First-principles data

NH₃/GaSb(110) adsorption system with a bare substrate, not dissociated, surface concentration 0.63E14 cm-2 by r2SCAN+rVV10 → shortest adsorbate–surface N–Ga distance 2.12 Å, largest Δd(N-H) on adsorption 0.008 Å
C + Ca system (two neutral atoms in free space), state: lowest found, energy reference: free atoms by scalar-relativistic PBE0 (remark: not checked against measurements) → interaction energy at a separation of 1.4 Å 2.748 eV, interaction energy at a separation of 1.5 Å 1.389 eV, interaction energy at a separation of 1.6 Å 0.497 eV, interaction energy at a separation of 1.8 Å -0.984 eV, interaction energy at a separation of 2 Å -2.080 eV
initially bare Ge(100), with buckled dimers (p(2×2)), after adsorbing 9.4 O per nm², 1.28 nm² cell by rev-vdW-DF2//r2SCAN+rVV10 (remark: a rebuilt layer, which a real surface needn't reach; r2SCAN+rVV10 missed its lab check on level shifts) → surface-modification-induced change in vacuum level relative to the electrostatic potential at the slab center 0.64 eV
Ir (Fm-3m), under a constant hydrostatic tension of 2 GPa, in tension along [111], other stresses relaxed, stress and strain counted from the hydrostatic state by r2SCAN (remark: past the first instability in r2SCAN) → lateral strain ε_lat parallel to [1-10] at 7.5% axial extension -1.2 %, lateral strain ε_lat parallel to [1-10] at 10% axial extension -1.5 %, lateral strain ε_lat parallel to [1-10] at 12.5% axial extension -1.8 %, lateral strain ε_lat parallel to [1-10] at 15% axial extension -2.2 %, lateral strain ε_lat parallel to [1-10] at 17.5% axial extension -2.5 %, lateral strain ε_lat parallel to [1-10] at 20% axial extension -2.8 %
HfO₂/SiO₂/(001) Si heterostructure, model's 9 O atoms bonded to two Hf and one Si in the amorphous HfO2 in a stack by PBEsol on HSE06 geometries (remark: atoms' shifts narrowly missed their lab check; one small model of the interface; includes this model's interface dipole) → average initial-state O 1s core-level shift relative to the mean binding energy inside the amorphous SiO₂ on the top surface of the channel 0.19 eV, lowest initial-state O 1s XPS shift from the average binding energy inside the amorphous SiO₂ on the top side of the channel -0.25 eV, maximum O 1s BE shift without core-hole relaxation, w.r.t. the mean inside the a-SiO₂ on the channel's top side 0.42 eV
Si in place of Al at the 180° domain wall on (10-10) in wurtzite AlN, the zigzag inversion boundary IDB*, at -2% biaxial strain across the polar axis, charge +1, one defect per 92 Å² of wall by r2SCAN+rVV10 (remark: not checked against measurements; uncorrected for its images' field, which can attract the wall) → binding energy of the defect to the domain wall, positive for attraction 0.111 eV, magnitude of ΔE between the domains on either side of the wall 0.000 eV
*SiF₃CH₃ → *SiF₂CH₃ + *F on NbSi₂(10-12) (Si-terminated) by optB88-vdW//rev-vdW-DF2 (remark: not checked against measurements) → reaction energy E_rxn, non-interacting separate adsorbates -0.03 eV
cyclo-CCCH₂CHCCHCHCH₂_ads at the Rh(211) surface by optB88-vdW//rev-vdW-DF2 (remark: the same calculation in rev-vdW-DF2 missed its lab check) → energy of formation from CH₄(g) and H₂(g) 7.55 eV
non-crystalline In–Ga–Zn oxide with [In]:[Ga]:[Zn] = 4:2:3, O atom (bonded to 2 In and 1 Zn; to 2 In and 2 Zn without the defect; 3.56 Å from the defect) at an O vacancy holding two H (charge +2; as one H on metal and a hydroxyl; the missing O was bonded to 3 In and 1 Zn; nearest metals In at 2.0 Å, Zn at 2.1 Å, In at 2.3 Å, In at 2.7 Å and Ga at 3.1 Å) by HSE06 on r2SCAN geometries (remark: such values missed their lab check; a learned potential made the glass) → ¹⁷O quadrupolar coupling constant C_Q 6.12 MHz
S + Rh system (two neutral atoms in free space), lowest state found, classical two-body scattering using the repulsive portion of V(R), COM collision energy by scalar-relativistic ωB97M-V (remark: not checked against measurements) → momentum transfer cross-section σmt at a collision energy of 100 eV 3.61 Å², momentum transfer cross-section σmt at a collision energy of 300 eV 2.32 Å², momentum transfer cross-section σmt at a collision energy of 1000 eV 1.21 Å², momentum transfer cross-section σmt at a collision energy of 3000 eV 0.588 Å²
amorphous SiO2 with 4.1 OH per nm², O atom (in a molecule with no bond to the surface; bonded to H and P; donating an H bond to O) of intact adsorbed BuPO3H2, coverage 0.69 per nm² by PBEsol ΔSCF on r2SCAN+rVV10 geometries (remark: its lab check passed, but had no case like this; one small patch, and a learned potential made the glass; the surface is metastable, as it has a lower form) → EB(O 1s) (adsorbate-free surface E_vac = 0, calibrated to one experimental line) 538.74 eV, O 1s binding energy shift relative to the substrate peak 0.58 eV
gas-phase abstraction Ru(C6H6)(chd) + OH → Ru(cyclo[CH2CHCHCHCHCH])(C6H6) + H2O, chd: 1,3-cyclohexadiene by PBE0-D3(BJ)//ωB97X-D3(BJ) (remark: the same calculation in ωB97M-V missed its lab check on transition metals' reaction enthalpies) → ΔH of reaction at 298 K -130.5 kJ/mol
Ta₅N₆ (P6₃/mcm), Alᵢ diffusion by r2SCAN (remark: not checked against measurements; the ideal crystal is unstable in this method; a lower path may be missing) → migration barrier within the (001) plane 3.58 eV, upper bound on the migration barrier for three-dimensional diffusion 9.40 eV, formation energy of the highest transition state for Al migration, referenced to bulk Al 4.42 eV
elementary step SiCl₃CH₃* → CH₃* + SiCl₃* on the Ru/Si-terminated (110) surface of RuSi in the CsCl structure type by r2SCAN+rVV10//rev-vdW-DF2 (remark: not checked against measurements) → reaction energy E_rxn, non-interacting separate adsorbates -0.30 eV
β-phase Si₃N₄(0001) with surface group densities of 6.0 nm⁻² (NH₂) and 6.0 nm⁻² (NH), reaction N-Ta(NtBu)(NEt2)2* + NH3 → N-Ta(NtBu)(NH2)(NEt2)* + HNEt2 (co-reactant's ligand exchange; following N-H* + Ta(NtBu)(NEt2)3 → N-Ta(NtBu)(NEt2)2* + HNEt2; the grafted Ta is bonded to one NH of the surface), 1.50 nm² simulation cell by transition-state theory on rev-vdW-DF2//r2SCAN+rVV10 (remark: r2SCAN+rVV10 missed its lab check on barriers) → log10 of the rate constant in s⁻¹ from the adsorbed state at 300 °C 5.6, log10 of the rate constant in s⁻¹ from the adsorbed state at 400 °C 6.8
bare Ru(0001), (cyclopentadienyl)tris(dimethylamido)hafnium adsorbed on a full inhibitor layer of 1,3-dimethylimidazol-2-ylidene (bound by IMe → C5H7N2* + ½ H2; 3.8 per nm²), 1.57 nm² cell by rev-vdW-DF2//r2SCAN+rVV10 (remark: not checked against measurements) → energy change on adsorption of the intact molecule (negative if bound) -0.60 eV
amorphous InGaZnO₄ (a-InGaZnO₄), O atom (bonded to 2 Ga and 1 Zn; 3.39 Å from the defect) at an O vacancy (charge +2; the missing O was bonded to 1 In and 2 Zn; nearest metals In at 2.2 Å, Zn at 2.4 Å, Zn at 2.5 Å, Ga at 2.7 Å and Ga at 2.8 Å) by HSE06 on r2SCAN geometries (remark: such values missed their lab check; a learned potential made the glass) → ¹⁷O quadrupolar coupling constant C_Q 6.32 MHz
polar orthorhombic (Pca21) ZrO2 with Mg on 3.12% of the cation sites and compensating vacancies on 1.56% of the O sites, (111) film at +1% biaxial strain, one quasi-random Zr31MgO63 cell by r2SCAN+rVV10 → mean Z* of Mg 2.28 e, mean Z* of Zr 5.34 e, mean Z* of O -2.66 e
GeCl₃ + F⁻ channel of DEA to gaseous GeFCl₃ by CCSD(T)//ωB97X-D3(BJ) (remark: not checked against measurements) → Eth (thermochemical, 0 K) 1.87 eV
one Cu atom on free-standing monolayer 1H-MoS2 with one S vacancy in the upper face, at 6% biaxial tension, where it lands from below by r2SCAN+rVV10 → electrons lost by Cu according to Bader charge analysis 0.57 e, Hirshfeld moment on Cu 0.02 μ_B, total spin moment M_tot 1 μ_B, nearest-neighbour Cu–S distance 2.25 Å, nearest-neighbour Cu–Mo distance 2.57 Å
hafnium lead carbide MAX phase, geometry optimized at the r²SCAN level by r2SCAN + SOC → mean Fermi velocity vF 7.12 ×10⁵ m/s
gaseous CrOBr3, name: tribromooxochromium by ωB97M-V//ωB97X-D3(BJ) (remark: not checked against measurements; unsure, as CCSD(T) disagrees; the double hybrid and the other functionals disagree; a ground state's spin is unsure) → adiabatic ionization potential 9.88 eV
interstitial hydrogen at the Σ3 (111)[1-10] symmetric tilt GB in RuAl (CsCl structure type), most stable interstitial segregation site, A = 0.62 nm² per solute atom by r2SCAN (remark: not checked against measurements) → interstitial segregation energy with respect to bulk RuAl (negative if segregation is exothermic) -0.05 eV
gas-phase reaction Hf(nPr)(NMe2)3 → HfH(NMe2)3 + propene by CCSD(T)//PBE0-D3(BJ) (remark: not checked against measurements) → enthalpy change of the reaction at 298 K 105.8 kJ/mol
free-standing (011) slab of polar orthorhombic (Pca21) Hf₀.₅Zr₀.₅O₂ with 8 cation layers, polar c axis, alternating Hf and Zr planes, 1 O per 37 Å² cell on each surface replaced by 2 F apiece, surfaces labeled by the as-cut polarization by r2SCAN on r2SCAN+rVV10 geometries (remark: not checked against measurements; the film left that phase as it relaxed, and what it became depends on the search) → area-normalized excess energy ΔE/2A (average of both faces, relative to the crystal and free HF and H₂O at 0 K) 0.449 J/m^2, E_rel w.r.t. bulk monoclinic P21/c, HF(g) and H₂O(g) at 0 K 185.8 meV per cation, ΔE_vac (P+ surface minus P− surface) -0.05 eV
gaseous SiF3(OEt)⁺, doublet, cation of: ethoxytrifluorosilane by ωB97X-D3(BJ) → ZPVE 2.070 eV
La,Ga-codoped polar orthorhombic (Pca2_1) Hf₀.₅Zr₀.₅O₂ with La on 6.25% and Ga on 6.25% of the cation sites and compensating vacancies on 3.12% of the O sites, unstressed, one Hf₁₄Zr₁₄La₂Ga₂O₆₂ special quasi-random structure, single-domain, long axis labelled 1, positive 3 along the polarization relative to the fluorite parent phase by PBEsol (remark: not checked against measurements) → e33 -1.24 C/m2, e31 -1.04 C/m2, e32 -1.34 C/m2, e15 -0.12 C/m2, e24 0.48 C/m2
wurtzite gallium nitride, vacancy on the Ga sublattice, 1×10²⁰ cm⁻³ of defects in the -3 charge state, neglecting phonon-carrier scattering by HSE06 (partly with r2SCAN force constants) + T-matrix and Boltzmann transport (remark: the same calculation in r2SCAN missed its lab check on dopants that give free carriers; the defect's scattering is probably a little low; a lower structure may have been missed; this charge state may not be the stable one) → mean phonon relaxation rate due to defect scattering at 1 THz 0.27 ns⁻¹, mean phonon relaxation rate due to defect scattering at 1.5 THz 1.4 ns⁻¹, mean phonon relaxation rate due to defect scattering at 2 THz 4.6 ns⁻¹, mean phonon relaxation rate due to defect scattering at 3 THz 27 ns⁻¹, mean phonon relaxation rate due to defect scattering at 4 THz 120 ns⁻¹, mean phonon relaxation rate due to defect scattering at 6 THz 99 ns⁻¹
the aqueous reaction Si(CH3)3(NHSi(NH2)3) + H2O → Si(CH3)3(NH2) + Si(OH)(NH2)3, undissociated molecules at 1 mol/L in pure water, no explicit solvent by ωB97M-V/SMD//B3LYP-D4 (remark: checked against only a few measurements) → reaction Gibbs energy ΔrG at 25 °C -42.0 kJ/mol, electronic energy of reaction -22.6 kJ/mol
non-crystalline In–Ga–Zn oxide with [In]:[Ga]:[Zn] = 5:1:6, Zn atom (bonded to 4 O; 3.13 Å from the defect) at interstitial H (charge +1; as a hydroxyl; nearest metals Zn at 2.3 Å, Zn at 2.5 Å, In at 2.5 Å, In at 2.7 Å and In at 2.9 Å) by r2SCAN (remark: not checked against measurements; a learned potential made the glass; without the cell's charged background, about 0.2 eV higher per unit of positive charge; with the core hole its sign may differ) → initial-state contribution to the Zn 1s binding energy shift from the average over Zn atoms in the defect-free film 0.20 eV, initial-state Zn 1s core-level shift (CLS) from the same atom's binding energy in the pristine structure 0.11 eV
interstitial-type H defect near the boundary of non-crystalline Al₂O₃ on non-crystalline InGaZnO₄, depth of 1.7 Å in amorphous InGaZnO₄ from interface 1, 1 O neighbor(s) in charge state +1, 2 In neighbor(s) in charge state -1 by HSE06 (remark: one site in one model; one charge is only metastable; the glass itself may hold the carrier; its depth differs with its charge; this method missed its lab check; includes rebonding) → ΔQ between the relaxed geometries of charge states +1 and -1 8.7 amu^½ Å
aminated m-HfO₂(001) (3.8 μ-NH₂ nm⁻², 3.8 μ-OH nm⁻²), surface O atom (bonded to 2 Hf; accepting an H bond from O; 0.4 Å below the surface's top heavy atom; one of 4 alike) by r2SCAN ΔSCF on r2SCAN+rVV10 geometries (remark: its lab check passed, but had no case like this; the surface is metastable, as it has a lower form) → vacuum-referenced O 1s core-level binding energy calibrated against one experimental peak 534.07 eV, O 1s binding energy shift relative to the substrate peak -0.64 eV, initial-state part of BE(O 1s) − BE(substrate O 1s) -0.74 eV, final-state component of the O 1s CLS (referenced to the substrate line) 0.10 eV